{"compound": "a-HfO₂ slab with 6.7 surface OH per nm²", "system": "reaction O-H* + SiMe2(nOct)(NMe2) → O-SiMe2(nOct)* + HNMe2 (SiMe2(nOct)(NMe2) = (dimethylamino)dimethyl(octyl)silane), 2.39 nm² cell", "method": "r2SCAN+rVV10", "remark": "not checked against measurements; one patch of a glass that a learned potential made", "reaction energy with the products still adsorbed, referenced to the separated reactants [eV]": -1.91, "ΔE, separated reactants → separated products [eV]": -1.24, "E_des of the gaseous product [eV]": 0.67}
{"compound": "clean CoSi₂(111) whose top three atomic planes are Si, Co and Si, in that order", "system": "reaction RuO4 → RuO3* + O* (with further changes of bonds), 1.10 nm² cell, gas at 10 Pa", "method": "transition-state theory on rev-vdW-DF2//r2SCAN+rVV10", "remark": "this method missed its lab check on sticking probabilities; a higher saddle may lie on the way; a structure isn't fully relaxed; other bonds change too", "log10(k_rev/s⁻¹) at 250 °C": 2.2, "log10 of the reactive sticking coefficient at 250 °C": 0.0}
{"compound": "pristine TiN(100)", "system": "reaction [C6H6N]* + Mo(CO)6 → [C6H6N]Mo(CO)5* + CO at a full inhibitor layer of aniline (bound by aniline → C6H6N* + ½ H2; 4.5 per nm²), less one molecule per cell,, 1.78 nm² cell, gas at 10 Pa", "method": "transition-state theory on r2SCAN+rVV10", "remark": "not checked against measurements; its electronic state is in doubt; with estimated vibrations", "Arrhenius parameter Ea for the rate constant from the adsorbed state at 250 °C [eV]": 1.41, "base-10 logarithm of the Arrhenius A factor for reaction from the adsorbed precursor state in s⁻¹ at 250 °C": 9.8, "log10 of the rate constant from the adsorbed state in s⁻¹ at 250 °C": -3.8}
{"compound": "pristine W(110)", "system": "reaction C6H18NSi2* → CH2* + C5H16NSi2* at a full inhibitor layer of hexamethyldisilazane (bound by SiMe3(NHSiMe3) → Si2C6H18N* + ½ H2; 2.0 per nm²), 1.48 nm² cell", "method": "r2SCAN+rVV10", "remark": "some of the layer's molecules broke further as it was packed", "Si–C separation at the saddle point for the bond that breaks [Å]": 2.04, "lower bound on the imaginary frequency of the transition state [cm-1]": 81, "zero-point energy correction to the activation energy [eV]": -0.03}
{"compound": "pristine Cu(111)", "system": "(cyclopentadienyl)trimethoxohafnium adsorbed on a full inhibitor layer of butanethiol (bound by BuSH → C4H9S* + ½ H2; 6.1 per nm²), 1.48 nm² cell", "method": "r2SCAN+rVV10", "closest H···H contact between the adsorbed molecule and the inhibitor layer [Å]": 2.31, "z(Hf, precursor) − z(top heavy atom, undisturbed layer) [Å]": 3.9, "sum of the Bader net atomic charges over the adsorbed molecule [e]": 0.00}
{"compound": "Si(100)-(2×1) with one Si–NH₂ and one Si–H per dimer and all Si–NH₂ sites along the same edge of the row", "system": "MoOCl4 adsorbed, 1.18 nm² cell", "method": "transition-state theory on optB88-vdW//r2SCAN+rVV10", "remark": "not checked against measurements; an electron probably moves on adsorption", "activation energy for molecular desorption from the Arrhenius equation at 250 °C [eV]": 1.40, "lg(k_des/s⁻¹), molecular desorption, T = 150 °C": 0.5, "lg(k_des/s⁻¹), molecular desorption, T = 250 °C": 3.7, "lg(k_des/s⁻¹), molecular desorption, T = 350 °C": 5.9, "lg(k_des/s⁻¹), molecular desorption, T = 450 °C": 7.4}
{"compound": "non-crystalline Si₃N₄ with 4.3 surface NH₂ and 4.3 surface NH per square nanometer", "system": "reaction N-H* + Mn(EtCp)2 → N-Mn(EtCp)* + EtCpH (Mn(EtCp)2 = bis(ethylcyclopentadienyl)manganese), 1.16 nm² cell, gas at 10 Pa", "method": "transition-state theory on rev-vdW-DF2//r2SCAN+rVV10", "remark": "not checked against measurements; includes a change of spin, on which the methods differ by about 1 eV; its edge-sharing tetrahedra may be unusually reactive; one patch of a glass that a learned potential made; the slab has a lower form", "Arrhenius activation energy for desorption of the gaseous product at 250 °C [eV]": 0.62}
{"compound": "bare W₂N(001) isostructural with tetragonal β-Mo₂N", "system": "reaction Hf(NMe2)4 → C8H23HfN4* + H* (by C-H scission, on the surface's metal atoms; Hf(NMe2)4 = tetrakis(dimethylamido)hafnium), 1.46 nm² cell, gas at 10 Pa", "method": "transition-state theory on r2SCAN+rVV10", "remark": "this method missed its lab check on sticking probabilities; its electronic state is in doubt; the slab has a lower form", "log10(k_rev/s⁻¹) at 250 °C": 0.3}
{"compound": "bare C54-phase TiSi₂(001)", "system": "reaction [C2H5O]* + MoCl5 → Cl* + [C2H5O]MoCl4* at a full inhibitor layer of ethanol (bound by EtOH → C2H5O* + H*; 5.1 per nm²), less one molecule per cell,, 1.57 nm² cell, gas at 10 Pa", "method": "transition-state theory on rev-vdW-DF2//r2SCAN+rVV10", "remark": "not checked against measurements; from a constrained structure, not a true saddle; the slab has a lower form; with estimated vibrations", "log10 of the rate constant from the adsorbed state in s⁻¹ at 400 °C": 4.3}
{"compound": "AlN(0001) with θ(NH₂) = 0.75 and θ(NH₃) = 0.25 on top-layer Al, holding the chemisorbed fragment from N-H* + MoO₂Br₂ → N-MoO₂Br* + HBr", "system": "reaction MoO2Br* + H2 → MoHO2* + HBr, 1.00 nm² cell, gas at 10 Pa", "method": "transition-state theory on rev-vdW-DF2//r2SCAN+rVV10", "remark": "not checked against measurements; an unconfirmed saddle; the polar slab has an unscreened field; the precursor's own reaction is doubtful; with estimated vibrations", "Arrhenius parameter Ea for the rate constant from the adsorbed state at 250 °C [eV]": 1.51, "log10 of the rate constant from the adsorbed state in s⁻¹ at 250 °C": -2.9, "log10 of the reactive sticking coefficient at 250 °C": -15.6}
{"compound": "α-cristobalite SiO2(101) with 4.9 single silanols per nm²", "system": "reaction O-H* + Ru(tmm)(CO)3 → O-Ru(CO)3(tmm·H)* (Ru(tmm)(CO)3 = tricarbonyl(trimethylenemethane)ruthenium), 1.63 nm² cell", "method": "HSE06-D3(BJ)//r2SCAN+rVV10", "remark": "r2SCAN+rVV10 missed its lab check on barriers; the saddle may be that of another motion", "surface reaction barrier starting from the adsorbed state [eV]": 1.22, "transition-state level, with the zero of energy at the separated reactants [eV]": 0.57}
{"compound": "w-CoO(0001) with a bridging OH density of 5.7 × 10¹⁴ cm⁻² (Co native oxide model)", "system": "tricarbonyl(trimethylenemethane)ruthenium adsorbed on a full inhibitor layer of (dimethylamino)trimethylsilane (bound by SiMe3(NMe2) + H* → SiC3H9* + C2H7N; 2.8 per nm²), 1.40 nm² cell", "method": "r2SCAN+rVV10", "smallest separation between an C atom of the molecule and an H atom of an inhibitor [Å]": 2.73, "z(Ru, precursor) − z(top heavy atom, undisturbed layer) [Å]": 3.9, "sum of the Bader net atomic charges over the adsorbed molecule [e]": -0.01}
{"compound": "a-Al₂O₃ slab with 7.2 surface OH per nm²", "system": "reaction O-H* + MoO2(acac)2 → O-MoO2(acac)* + Hacac (MoO2(acac)2 = bis(acetylacetonato)dioxomolybdenum) at a full inhibitor layer of acetic acid (bound by AcOH + OH* → C2H3O2* + H2O; 5.4 per nm²), less one molecule per cell,, 1.11 nm² cell, gas at 10 Pa", "method": "transition-state theory on r2SCAN+rVV10", "remark": "not checked against measurements; one patch of a glass that a learned potential made; the inhibitors move aside, over an unknown barrier; the reference layer relaxed to a lower form; the slab has a lower form; with estimated vibrations", "Arrhenius parameter Ea for the rate constant from the adsorbed state at 250 °C [eV]": 2.49, "base-10 logarithm of the Arrhenius A factor for reaction from the adsorbed precursor state in s⁻¹ at 250 °C": 10.1, "log10 of the rate constant from the adsorbed state in s⁻¹ at 250 °C": -13.9, "log10(k_rev/s⁻¹) at 250 °C": 8.8, "log10 of the reactive sticking coefficient at 250 °C": -21.9}
{"compound": "amorphous MoO₃ with 4.1 × 10¹⁴ OH/cm² (model of Mo native oxide)", "system": "tetrakis(dimethylamido)hafnium adsorbed on a full inhibitor layer of 3-hexyne (bound by hexyne + H* → C6H11*; 2.7 per nm²), less one molecule per cell,, 1.46 nm² cell", "method": "r2SCAN+rVV10", "remark": "one patch of a glass that a learned potential made", "shortest distance from the molecule's H to the surface's O [Å]": 2.21, "z(Hf, precursor) − z(top heavy atom, undisturbed layer) [Å]": 0.9, "sum of the Bader net atomic charges over the adsorbed molecule [e]": 0.30}
{"compound": "bare Si0.5Ge0.5(100), with buckled dimers (p(2×2))", "system": "reaction Si3H8 → SiH2(SiH3)* + SiH3*, 1.22 nm² cell", "method": "rev-vdW-DF2//r2SCAN+rVV10", "remark": "r2SCAN+rVV10 missed its lab check on barriers; a higher saddle may lie on the way; a lower path may exist; an unconfirmed saddle; one random arrangement of the alloy", "surface reaction barrier starting from the adsorbed state [eV]": 0.34, "transition-state level, with the zero of energy at the separated reactants [eV]": -0.37}
{"compound": "amorphous WO3 with 4.1 OH per nm² (a model of tungsten's native oxide)", "system": "reaction MoCl5 → MoCl4* + Cl* at a full inhibitor layer of acetic acid (bound by AcOH + OH* → C2H3O2* + H2O; 3.4 per nm²), less one molecule per cell,, 1.46 nm² cell, gas at 10 Pa", "method": "transition-state theory on r2SCAN+rVV10", "remark": "not checked against measurements; a higher saddle may lie on the way; an unconfirmed saddle; one patch of a glass that a learned potential made; with estimated vibrations", "Arrhenius parameter Ea for the rate constant from the adsorbed state at 400 °C [eV]": 0.56, "base-10 logarithm of the Arrhenius A factor for reaction from the adsorbed precursor state in s⁻¹ at 400 °C": 12.5, "log10 of the rate constant from the adsorbed state in s⁻¹ at 400 °C": 8.3, "log10(k_rev/s⁻¹) at 400 °C": 6.9, "log10 of forward reaction events per site per second at 400 °C, disregarding the reverse reaction": 2.6}
{"compound": "clean c-TaN(100), distorted", "system": "butanethiol adsorbed, 1.54 nm² cell", "method": "transition-state theory on r2SCAN+rVV10", "remark": "not checked against measurements; a structure isn't fully relaxed; the ideal slab's distortion is peculiar to this cell", "activation energy for molecular desorption from the Arrhenius equation at 250 °C [eV]": 1.29, "log10 of the pre-exponential for desorption of the adsorbed molecule without reaction, in s⁻¹, at 250 °C": 17.8, "lg(k_des/s⁻¹), molecular desorption, T = 150 °C": 2.5, "lg(k_des/s⁻¹), molecular desorption, T = 250 °C": 5.4, "lg(k_des/s⁻¹), molecular desorption, T = 350 °C": 7.4, "lg(k_des/s⁻¹), molecular desorption, T = 450 °C": 8.8}
{"compound": "pristine Pt(111)", "system": "reaction C2H3O2* + H2O → AcOH + OH* at a full inhibitor layer of acetic acid (bound by AcOH → C2H3O2* + ½ H2; 7.2 per nm²), 1.67 nm² cell, gas at 10 Pa", "method": "transition-state theory on optB88-vdW//r2SCAN+rVV10", "remark": "r2SCAN+rVV10 missed its lab check on layers' densities and losses; a higher saddle may lie on the way", "log10(k_rev/s⁻¹) at 250 °C": 6.5, "log10 of the reactive sticking coefficient at 250 °C": -6.4}
{"compound": "hydroxylated monoclinic ZrO2(-111), with 4.5 bridging OH per nm², carrying the product of Ru(chd)(CO)3 → Ru(chd)(CO)2* + CO", "system": "reaction Ru(chd)(CO)2* + H2 → Ru(chd)(CO)2(H2) (which leaves the surface), 1.33 nm² cell", "method": "ωB97M-V//r2SCAN+rVV10", "remark": "not checked against measurements", "surface reaction barrier starting from the adsorbed state [eV]": 0.81, "transition-state level, with the zero of energy at the separated reactants [eV]": 0.67, "reaction energy with the products still adsorbed, referenced to the separated reactants [eV]": 0.11, "ΔE, separated reactants → separated products [eV]": 0.83, "E_des of the gaseous product [eV]": 0.72}
{"compound": "bare Ru(0001)", "system": "reaction Ru(EtCp)2 → C14H17Ru* + H* (by C-H scission; Ru(EtCp)2 = bis(ethylcyclopentadienyl)ruthenium) at a full inhibitor layer of butylsilane (bound by SiH3(nBu) → SiC4H10* + H2; 6.3 per nm²), less one molecule per cell,, 1.57 nm² cell", "method": "rev-vdW-DF2//r2SCAN+rVV10", "remark": "not checked against measurements; from a constrained structure, not a true saddle; the reference layer relaxed to a lower form", "transition-state level, with the zero of energy at the separated reactants [eV]": 4.47, "surface reaction barrier starting from the adsorbed state [eV]": 5.07, "TS energy on the inhibited surface relative to that on the uninhibited surface, each at its best site [eV]": 6.31}
{"compound": "amorphous-like RuO₂ layer on Ru(0001) with 3.8 surface OH per nm² (modelling Ru's native oxide)", "system": "reaction O-H* + Ti(NMe2)4 → O-Ti(NMe2)3* + HNMe2 (Ti(NMe2)4 = tetrakis(dimethylamido)titanium), 1.57 nm² cell", "method": "r2SCAN+rVV10", "remark": "this method missed its lab check on barriers; a structure isn't fully relaxed; includes a change of the surface's moments; includes a rearrangement of the surface; one patch of a glass that a learned potential made", "surface reaction barrier starting from the adsorbed state [eV]": 0.49}
{"compound": "bare Mo(110)", "system": "reaction Ru(tmm)(CO)3 → Ru(tmm)(CO)2* + CO* (Ru(tmm)(CO)3 = tricarbonyl(trimethylenemethane)ruthenium) at a full inhibitor layer of acetylacetone (enol) (bound by Hacac → C5H7O2* + ½ H2; 3.3 per nm²), less one molecule per cell,, 1.54 nm² cell, gas at 10 Pa", "method": "transition-state theory on rev-vdW-DF2//r2SCAN+rVV10", "remark": "not checked against measurements; from a constrained structure, not a true saddle; the top may be a constrained point on the way into the layer; the top may be too high; with estimated vibrations", "log10 of the rate constant from the adsorbed state in s⁻¹ at 250 °C": 5.3, "log10(k_rev/s⁻¹) at 250 °C": 0.2, "log10 of forward reaction events per site per second at 250 °C, disregarding the reverse reaction": -4.8}